1. ScAlCO (space group R-3m): r2SCAN + spin-orbit coupling (remark: The undoped crystal's own electrons and holes change the coefficient by 10 μV/K or more up to 10¹⁸ per cm³ at 600 K and up to 10¹⁹ at 900 K, and the second set's often at heavier doping and lower temperature too. Those values hang on the gap, and on giving electrons and holes the same relaxation time. r2SCAN usually makes a gap too narrow. HSE06 gives these bands a gap of 1.18 eV) undoped a-axis Seebeck coefficient at 300 K -13 uV/K, undoped a-axis Seebeck coefficient at 600 K -4 uV/K, undoped a-axis Seebeck coefficient at 900 K 1 uV/K
2. YPd$_2$Au$_4$ (space group No. 139): r²SCAN principal EFG component V$_{zz}$ at the Au site 20.3 ×10²¹ V/m², η$_Q$(Au) 0.76, unsigned quadrupole coupling constant (QCC) of Au 268 MHz, frequency of the uppermost Au NQR line 146 MHz
3. Rb$_8$I$_3$Br$_4$ (space group No. 12): r2SCAN+rVV10 shifted to the HSE06 gap long-wavelength index of refraction 1.94, clamped-ion dielectric permittivity ε(∞) 3.77, refractive index at 589 nm 1.41, long-wavelength birefringence 0.080, birefringence at 589 nm 0.197, E$_{onset}$ (direct absorption, α = 1/μm) 0.74 eV
4. CaMg$_5$Bi$_4$ (space group No. 164), hole transport: HSE06 + spin-orbit coupling S (900 K, doping 1e+20 cm⁻³) 32 uV/K
5. LaAu$_2$ZnGa$_2$ (space group No. 164), Au-197 Mossbauer data: r²SCAN Au Mössbauer ΔE$_Q$ 0.77 mm/s, principal EFG component V$_{zz}$ at the Au site 7.21 ×10²¹ V/m², η$_Q$(Au) 0.00
6. SrGa$_2$S$_4$ (space group No. 97): r²SCAN 1D u$_{rms}$(Sr) at 298 K 0.117 Å, 1D u$_{rms}$(Ga) at 298 K 0.100 Å, 1D u$_{rms}$(S) at 298 K 0.104 Å
7. HgCdSe$_2$ (space group No. 156): HSE06 + spin-orbit coupling undoped thermopower S at 300 K with relaxation time inversely proportional to the DOS -771 uV/K, undoped thermopower S at 600 K with relaxation time inversely proportional to the DOS -365 uV/K, undoped thermopower S at 900 K with relaxation time inversely proportional to the DOS -234 uV/K
8. R-3m CaCN2(01-12) on R-3m Bi2Te2Se(0001): r2SCAN+rVV10 with HSE06 band edges (remark: this method missed its lab check) barrier height for holes going from the film to the substrate -0.18 eV, barrier height for electrons going from the substrate to the film 4.44 eV